Computed values

rhombohedral Ca$_2$ILa$_2$N$_3$ (R-3m, #166) by DFT-HSE06 -> theoretical direct gap E$_g$^dir 1.71 eV, mass per unit volume 5.32 g/cm³, E$_{hull}$ (compound itself excluded from the hull) 7 meV/atom